Calculated properties

[DFT (LDA)] HfTe2 in No. 186, Sc_Hf center, 1 in 8: N(E) within ~0.4 eV of EF = 0.242 states/eV per atom
[SCAN+rVV10] Ag2AuCa4 in No. 166, Pt_Ag center, 1 in 8 (remark: doubtful: it includes the strain energy of another functional's geometry): ΔE_sub = -1.71 eV
[DFT-r2SCAN] NaKC2 in No. 62: average electron effective mass = 1.35 m_0
[DFT-r2SCAN] Al2Cu3Au(001) surface in No. 141, 17.2 Å film: E_vac − EF = 4.60 eV
[PET-OMat-S (machine-learned potential)] Al5In2P4As3 in No. 160, neutral V_In center (site 2 of 2), 42-atom cell, from the pure elements: energy of formation = 2.27 eV
[DFT-r2SCAN] chalcopyrite CuInS2 in I-42d, V substituting for In, 1 in 8: ΔE_sub = -0.59 eV
[DFT-r2SCAN] Zn2Fe in No. 141: volume per atom = 13.0 Å^3/atom
[DFT-HSE06] WPtSrO6 in No. 149 (remark: doubtful): average electron effective mass = 2.48 m_0
[DFT-HSE06] Na6H2Cl3F in No. 8: formation energy referenced to the P-3m1 phases of Na3HF2 and Na3HCl2 = 29.85 meV atom⁻¹
[DFT-r2SCAN] Hf2Rh in Fd-3m, Ta substituting for Hf (6-fold site), 1 in 16: a-axis lattice constant = 12.27 Å, average nearest-neighbor distance at the 6-coordinate dopant site = 2.699 Å, volume change per atom = -0.864 %
[HISS+SOC] Bi2STeI2 in No. 6: average electron effective mass = 0.26 m_0
[r2SCAN+rVV10] NiHf6Se2 in No. 157, neutral H_i center, 27-atom cell: N(E) within ~0.4 eV of EF = 0.539 states/eV per atom